Task: estimate the r2SCAN+rVV10 result for NbCl$_5$ on clean Cu(111) (coverage 1.14 × 10¹⁴ cm⁻², molecular state).
Answer: net Bader charge on the adsorbate -0.92 e, work function change on adsorption 0.46 eV and magnitude of the adsorbate's Hirshfeld spin moment 1.23 μB

Q: What does r2SCAN+rVV10 give for Si(nPr)Cl3 adsorbed on α-cristobalite SiO2(101) with 2.4 OSiMe3 and 2.4 OH per nm² (coverage 0.61 per nm², intact) (remark: one of several forms of this termination)?
A: The net Bader charge on the adsorbate is 0.00 e and the vacuum level shift on adsorption is 0.38 eV.